crystal	case	functional	remark	E_mix (reference: GeI2 and GeBr2 sheets of the same type) [meV/atom]
GeIBr	nanosheet	PBE	doubtful: it includes the strain energy of another functional's geometry	4.268